P-4m2 phase of InAlP2 with silicon substituted for 6.25% of its aluminum atoms (6.8×10²⁰ dopants per cm³), ordered alloy, periodic array of neutral dopants, at the undoped r2SCAN lattice, no spin-orbit coupling / r2SCAN (remark: the same calculation in HSE06 missed its lab check) / optical effective mass for the same electron doping modeled by a rigid Fermi-level shift in the undoped host 0.429 mₑ / unscreened plasma energy of the undoped host in the rigid-band approximation at the same electron concentration 1.48 eV
Al(CH3)2Cl* → Al(CH3)2* + Cl* on Al/Ir-terminated IrAl(110) with 7.8 preadsorbed CH3 per nm², 1.02 nm² cell / harmonic transition-state theory on rev-vdW-DF2 (remark: this method missed its lab check on clean surfaces' barriers; the surface itself rearranges; the layer rearranges into a higher form than its reference, and a lower one may exist; may be too fast, as any rise to the separated fragments isn't counted) / lg(k_fwd/s⁻¹) at 200 °C -15.4 / lg(k_fwd/s⁻¹) at 300 °C -10.9 / lg(k_fwd/s⁻¹) at 400 °C -7.8 / log10 of the reactive sticking coefficient at 300 °C, neglecting site blocking by the layer -23.5
nickel adatom on copper (110) / transition-state theory on r²SCAN+rVV10 (remark: this method missed its lab check on barriers; the prefactor is assumed, and may be tenfold off) / per-path rate constant for adatom exchange with a surface atom at 25 °C 4.2e+06 s⁻¹ / per-path rate constant for adatom exchange with a surface atom at 100 °C 6.2e+07 s⁻¹ / per-path rate constant for adatom exchange with a surface atom at 250 °C 1.3e+09 s⁻¹ / per-path rate constant for adatom exchange with a surface atom at 400 °C 7.3e+09 s⁻¹
the aqueous cleavage of the Si-Si bond of SiH-Si at a corner of a ten-atom cage cut from silicon and capped with H, as on a (111) face (a cluster model of silicon) by HF with H3O⁺, 3 further explicit waters, etchant at 1 mol/L, its parts already together, direct path with no adduct / ωB97M-V/C-PCM//B3LYP-D4 (remark: this method missed its lab check) / Gibbs free energy barrier at 25 °C (largest rise from the reactants or any preceding minimum) 175.8 kJ/mol / log10 of the pseudo-first-order Eyring rate constant per bond in s⁻¹ at 25 °C and 1 mol/L preassociated etchant -18.0
amorphous In-Ga-Zn oxide (In:Ga:Zn = 1:3:2), In atom (bonded to 6 O; 3.67 Å from the defect) at an O vacancy holding one H (charge +1; as H on metal; the missing O was bonded to 2 Ga and 1 Zn; nearest metals Ga at 1.8 Å, Ga at 1.9 Å, Zn at 2.2 Å, Ga at 2.9 Å and Zn at 3.4 Å) / r2SCAN (remark: not checked against measurements; a learned potential made the glass; without the cell's charged background, about 0.2 eV higher per unit of positive charge; with the core hole its sign may differ) / In 1s binding energy shift without final-state effects, relative to the In average in the defect-free film -0.02 eV / In 1s BE shift (initial state only, same atom, defective minus pristine) 0.05 eV
nitrided SiO2 layer on (001)-oriented Si, Si atom (bonded to 1 N at 1.75 Å, 1 S at 2.16 Å and 2 Si at 2.34 to 2.36 Å; bonded to the added S; 1.2 Å into the Si from the interface) at a regular Si-Si bond with added S (charge 0; 0.9 Å into the Si from the interface) in a stack / r²SCAN ΔSCF on HSE06 geometries (remark: atoms' shifts narrowly missed their lab check; one small model of the interface; the frozen core made Si's shifts 12% too large in test molecules) / silicon 2p core-electron binding energy relative to its average inside the Si with the defect absent 1.20 eV
SnS2 monolayer on a polar CuGaP2Se6 monolayer, √3×√3 on 1×1 cells, rotated by 30°, the polar layer strained to fit, the polar layer's dipole away from SnS2, which lies on its side without the Cu / HSE06 on r²SCAN+rVV10 geometries (remark: not checked against measurements) / minus the ionisation energy measured to the vacuum above, at Γ in the supercell's folded Brillouin zone -6.441 eV / proportion of the valence-band-edge state localised in layer 1 from the bottom 100 % / proportion of the valence-band-edge state localised in layer 2 from the bottom 0.00 % / CBM vs. the upper vacuum level, at the folded-zone M point of the supercell -4.928 eV / proportion of the conduction-band-edge state localised in layer 1 from the bottom 3 % / proportion of the conduction-band-edge state localised in layer 2 from the bottom 97 %
a shorted capacitor of polar (Pca21) Hf0.5Zr0.5O2 (001) between N-ended TiN(111) electrodes, 8 cation planes thick, ordered alloy, rock-salt TiN strained to fit the film, abrupt single-domain model, polarization counted from cubic fluorite, with 1 O added for each outermost cation at its top interface, polarized away from the top interface, planes counted from the interface that the polarization points away from / r²SCAN+rVV10 (remark: not checked against measurements; an electrode reconstructed) / cation ⟨q_Bader⟩ in cation layer 7 2.67 e / cation ⟨q_Bader⟩ in cation layer 8 2.60 e
Al2O3(0001) (α phase, clean surface), surface Al atom (bonded to 3 O, and to S of the adsorbate; 0.4 Å above the adsorbate-free surface's top heavy atom) beside adsorbed atomic S, coverage 0.73 per nm² / r²SCAN ΔSCF on r²SCAN+rVV10 geometries (remark: its lab check passed, but had no case like this; its calibration, in a metal, may not carry over) / binding energy Eb of the aluminum 2p3/2 level with respect to the vacuum level of the surface without adsorbates (calibrated to one measured line) 78.82 eV
amorphous In-Ga-Zn oxide (In:Ga:Zn = 10:1:1), metal with a share of the trapped electrons at interstitial H (charge -1; with two electrons trapped on metals) / HSE06 on r²SCAN geometries (remark: such values missed their lab check, which had only other elements; a learned potential made the glass; most sites may ionize in a larger cell; some sites aren't minima in HSE06; most sites include a lasting rearrangement of the glass; most sites are probably less stable than at charge +1) / ¹¹⁵In C_Q magnitude (mean of the 7 sites with 5 O neighbors) 207 MHz
Ti(OiPr)4 adsorbed on Ge(100)-(2×1), with one OH and one H on each dimer, and every OH on the same side of the row, coverage 0.39 per nm², reacted: TiC12H29O5 (with OH from the surface, on Ge) / RPBE-D3//r²SCAN+rVV10 (remark: not checked against measurements; other products may be lower) / reactive adsorption energy from the gas (negative if exothermic) -0.97 eV
initially bare Rh(111), after adsorbing 4.0 O per nm², removal of one surface atom as Rh(g), 0.75 nm² cell / rev-vdW-DF2//r²SCAN+rVV10 (remark: not checked against measurements; an upper bound; r2SCAN+rVV10's magnetism here may be an artefact) / energy cost of removal at the easiest site found, with any ligands abstracted from the surface 7.61 eV
wurtzite aluminum nitride, Fe dopant on an Al site, charge +1, spin 2, about C3v symmetry, nucleus: N with 3 Al at 1.90 to 1.94 Å and 1 Fe at 1.91 Å, 1.91 Å from the atom with the most spin, mean of 3 alike / HSE06 / ¹⁴N isotropic hyperfine coupling constant 4.53 MHz / ¹⁴N dipolar HFCC A_dip (A∥ = A_iso + 2A_dip) 1.28 MHz / ¹⁴N NQCC 0.98 MHz / η_EFG 0.34 / ∫(ρ↑ − ρ↓) dV over the atom's Voronoi cell 0.139 electrons / Ns↑ − Ns↓ in the atom's PAW sphere 0.007 electrons
transition state 1 in the aqueous-phase Ge–O scission of the GeO2 model cluster Ge(OGeH3)2(OH)-OGeH3 by H3PO4, 3 further explicit waters, etchant at 1 mol/L, associative path; at this point: Ge-O forms / ωB97M-V/SMD//B3LYP-D4 / Ge-O WBO (bond to leaving group) 0.69 / intrinsic atomic orbital (IAO) charge on the Ge center 1.71 e / partial charge on the leaving oxygen from intrinsic atomic orbital analysis -0.88 e / Wiberg bond index of the forming Ge–O bond 0.18
polar Pca2₁ HfO2 with cation-site fractions of 6.25% Al and 3.12% Mo, stress-free, one quasi-random Hf29Al2MoO64 cell, single domain, axis 1 the long one and 3 along the polarization as counted from fluorite / r2SCAN (remark: not checked against measurements; uncertain, as one strain is very soft) / piezoelectric charge coefficient (d33) -5.6 pm/V / piezoelectric charge coefficient (d31) -21.3 pm/V / piezoelectric charge coefficient (d32) -2.8 pm/V / piezoelectric charge coefficient (d15) -19.4 pm/V / piezoelectric charge coefficient (d24) 2.7 pm/V
H-passivated Ge(110), neutral Te atom on Ge's site, 1.36 nm² cell / r²SCAN+rVV10 (remark: this method missed its lab check; includes a rearrangement of the surface) / segregation energy from the sixth atomic layer to the second atomic layer, negative if favourable -0.98 eV
the aqueous cleavage of the Ge-Si bond of Ge(SiH3)(OH)2-SiH3 (a cluster model of SiGe) by OH⁻, 2 further explicit waters, etchant at 1 mol/L, associative path / ωB97M-V/SMD//B3LYP-D4 (remark: this method missed its lab check; ωB97M-V's barriers for Ge and SiGe are far above those from measured etch rates) / contribution of the gas-phase electronic energy to Δ‡G at T = 25 °C -85.9 kJ/mol / implicit solvation term in ΔG‡ (25 °C) 105.7 kJ/mol / zero-point vibrational energy (ZPVE) contribution to the Gibbs energy of activation at 25 °C -3.2 kJ/mol / thermal enthalpy correction to ΔG‡ (excluding ZPE) at 25 °C -0.4 kJ/mol / −TΔ‡S (25 °C) 48.0 kJ/mol
zinc blende ZnS, Bi dopant on a S site / HSE06 (remark: not checked against measurements) / zero-phonon line for hole capture in charge state -1 1.79 eV / Franck-Condon shift dFC for capture of a hole by a center of charge -1 0.39 eV / mean phonon energy ħω for hole capture at q = -1 28 meV / lower bound to the Huang-Rhys S factor for hole capture at a centre in charge state -1 13.8 / classical barrier for nonradiative hole capture in charge state -1 1.27 eV / free-to-bound emission peak (radiative hole capture, initial q = -1) 1.41 eV
amorphous gallium-zinc oxide (1:5 Ga:Zn), O atom (bonded to 4 Zn; 3.17 Å from the defect) at interstitial H (charge -1; as H on metal; nearest metals Zn at 1.7 Å, Zn at 1.8 Å, Zn at 2.9 Å, Zn at 3.0 Å and Ga at 3.1 Å) / r2SCAN (remark: such values missed their lab check; a learned potential made the glass; usually not the lowest form at this charge) / ¹⁷O C_Q 2.56 MHz / quadrupolar asymmetry 0.81
Al(C2H5)2I adsorbed on Al/Cu-terminated η2-CuAl (001) (b < c < a axis convention) / rev-vdW-DF2 / shortest Al-Cu distance (adsorbate Al, surface Cu) 2.38 Å / minimum Al-Al bond length between adsorbate and surface 2.70 Å / shortest C-Al distance (adsorbate C, surface Al) 2.24 Å / shortest I-Al distance (adsorbate I, surface Al) 2.78 Å / longest Al-C bond length in the adsorbate 2.16 Å / maximum C-C bond length within the adsorbate 1.54 Å
bare monoclinic HfO2(-111), Se atom (in HSe; bonded to H, and to 2 Hf of the surface) of reacted H2Se (split into HSe (on Hf) and H (on O)), coverage 0.76 per nm² / r²SCAN+rVV10 (remark: other products may be lower) / Se-H bond distance 1.47 Å / shortest Se–Hf_surf bond distance 2.79 Å / largest Se(adsorbate)–Hf(surface) bond distance 2.90 Å / height h above the top non-H atom of the adsorbate-free slab 1.1 Å
amorphous Ga-Zn oxide (Ga:Zn = 1:2), Ga atom (bonded to 5 O at 1.86 to 2.04 Å), defect-free, quenched sample 6 / r2SCAN (remark: such values missed their lab check; a learned potential made the glass; the sign means little, as η is near 1) / gallium-71 quadrupolar coupling C_Q -8.2 MHz / quadrupolar asymmetry 0.97
α-quartz germania [No. 152], vacant O site, net spin 1 μB at charge +1 and 0 μB at charge 0, in a metastable form at charge +1 / HSE06 (remark: one charge is never the lowest (negative U); from an extrapolated curve; such barriers missed their lab check, and real ones can be far lower) / classical electron capture barrier at charge +1 from the configuration coordinate diagram 0.86 eV
w-ZnO:Ca with Ca at 25% of cation sites, (0001) film at +2% biaxial strain, one quasi-random Zn36Ca12O48 cell, uniform polarization reversal through the layered hexagonal structure / HSE06 on r²SCAN+rVV10 geometries (remark: not checked against measurements) / ferroelectric switching energy barrier 121.0 meV per formula unit
N on O's site near the interface of amorphous Al2O3 on amorphous InGaZnO4, 6.6 Å into the amorphous InGaZnO4 from interface 2, at a site bonded to 2 Ga + 1 In + 1 Zn / HSE06 (remark: one site in one model; includes a wider rearrangement of the stack; not converged with the cell's size; an unsure charge correction; this method missed its lab check) / Hubbard U of the defect level, U_eff, with q = +4 as the middle charge state 0.39 eV
β-Si3N4(0001) with 6.0 NH2 and 6.0 NH per nm², N atom (in C4H12N2Sb; bonded to 2 C and Sb; one of 2 alike) of the adsorbed product of the step N-H* + Sb(NMe2)3 → N-Sb(NMe2)2* + HNMe2, coverage 0.67 per nm² / r²SCAN+rVV10 (remark: the product may have lower forms) / N-C bond distance 1.45 Å / N-Sb bond distance 2.06 Å / height h above the top non-H atom of the adsorbate-free slab 2.7 Å
amorphous indium-zinc oxide (1:5 In:Zn), O atom (bonded to 3 Zn at 1.93 to 1.96 Å), defect-free, quenched sample 4 / HSE06 on r²SCAN geometries (remark: such values missed their lab check; a learned potential made the glass; the sign means little, as η is near 1) / ¹⁷O C_Q 4.48 MHz
MFM capacitor at V = 0 (film: Pca21 Hf0.5Zr0.5O2 (001), both electrodes: Mo (110)), 8 cation planes thick, ordered alloy, bcc Mo strained to fit the film, abrupt single-domain model, polarization counted from cubic fluorite, with 1 O added for each outermost cation at its top interface / RPBE on r²SCAN+rVV10 geometries (remark: not checked against measurements; such voltages were far off in lab checks, mostly with the wrong sign) / internal bias voltage at zero displacement field (top minus bottom electron barrier height) 0.19 V
CH2CH(ads) → C2H2(ads) + H(ads) on clean Si-terminated ZrSi2(021), axes c < a < b / harmonic transition-state theory on rev-vdW-DF2 (remark: this method missed its lab check on barriers) / lg(k_fwd/s⁻¹) at 200 °C 5.0 / lg(k_fwd/s⁻¹) at 300 °C 6.3 / lg(k_fwd/s⁻¹) at 400 °C 7.3 / log10 of the reverse reaction rate per site in s⁻¹ at unit coverages and 300 °C 6.4
m-zirconium dioxide, Ta–La defect pair (Ta_Zr–La_Zr), charge +1, spin 1/2, about C1 symmetry / PBEsol on HSE06 geometries (remark: a lower, rearranged state exists) / spin population summed over all La atoms 0.02 electrons / spin population summed over all O atoms 1.00 electrons / spin population summed over all Ta atoms -0.01 electrons / spin population summed over all Zr atoms -0.01 electrons
gas-phase conversion of Ga(CH3)I2 to GaI3 via protonolysis by HI with release of CH4 / r²SCAN-D4//ωB97X-D3(BJ) (remark: the same calculation in ωB97M-V missed its lab check on activation energies) / enthalpic barrier at 298 K from infinitely separated reactants along the singlet reaction path 33.2 kJ/mol
gaseous SnCl4(thf), name: tetrachloro(tetrahydrofuran)tin / binary-encounter-Bethe (BEB) theory on G0W0 levels//ωB97X-D3(BJ) (remark: this method missed its lab check) / maximum of the total ionization cross section σ_ion(E) for electron collisions 29.2 Å²